Calculated properties

N substituting for O (site 1 of 4) in Li2SrNb2O7 (Cmcm) (1 in 14) was studied in PBEsol, where its total spin moment per cell equals 0.999 μB and its largest single-site spin moment (m_max) equals 0.416 μB.
A neutral arsenic vacancy (V(As)) (site 1 of 6) in ordered In0.5Al0.5As (#1) (24-atom supercell) was studied in LDA (remark: doubtful), where its total spin moment per cell equals 0.000 μB and its largest single-site spin moment (m_max) equals 0.000 μB.
Silicon substituting for arsenic (Si(As)) (site 2 of 2) in CrAsBr (#160) (25% Si-doped) was studied in PW91, where its total spin moment per cell equals 9 μB and its largest single-site spin moment (m_max) equals 2.593 μB.
Within LAK, a neutral P interstitial in NaCdP (P63mc) (24-atom cell) is found to have a total spin moment per cell of 0.992 μB and a largest single-site spin moment (m_max) of 0.166 μB.
Within PBE+U, a neutral tantalum vacancy (Vac(Ta)) (4-fold site) in VTa3O10 (#81) (28-atom supercell) is found to have a total spin moment per cell of 5 μB and a largest single-site spin moment (m_max) of 1.172 μB.
A neutral Pt vacancy in vacancy-ordered double perovskite Cs2PtCl6 (Fm-3m) (36-atom cell) was studied in PBE, where its total spin moment per cell equals 4 μB and its largest single-site spin moment (m_max) equals 0.802 μB.
Hg substituting for Al in Al2SbAs (P-4m2) (5% Hg) was studied in PBE+D3(BJ) (remark: doubtful: the moment doesn't fit the electron count, so bands are partly filled on this k-mesh), where its total spin moment per cell equals 0.550 μB and its largest single-site spin moment (m_max) equals 0.149 μB.
A neutral As-on-Se antisite in Tl3AsSe3 (R3m) (28-atom cell) was studied in r2SCAN, where its total spin moment per cell equals 0.999 μB and its largest single-site spin moment (m_max) equals 0.271 μB.
A neutral gallium vacancy (V(Ga)) (next to 1 Ga and 3 Te) in ordered GaTe0.5Se0.5 (#187) (32-atom supercell) was studied in vdW-DF-C09 (remark: doubtful), where its total spin moment per cell equals 0.333 μB and its largest single-site spin moment (m_max) equals 0.140 μB.
A neutral P vacancy in marcasite-type FeP2 (Pnnm) (24-atom cell) was studied in LDA (remark: doubtful), where its total spin moment per cell equals 0.376 μB and its largest single-site spin moment (m_max) equals 0.114 μB.
Within HSE06, silicon substituting for aluminum (Si(Al)) (site 3 of 4) in ordered AlTe0.25Se0.25S0.5 (#156) (1/16 substitution) (remark: doubtful) is found to have a total spin moment per cell of 0.500 μB and a largest single-site spin moment (m_max) of 0.012 μB.
Bismuth substituting for tin (Bi(Sn)) in ordered Sn0.5Si0.5O2 (#20) (1/4 substitution) was studied in PBEsol, where its total spin moment per cell equals 1 μB and its largest single-site spin moment (m_max) equals 0.232 μB.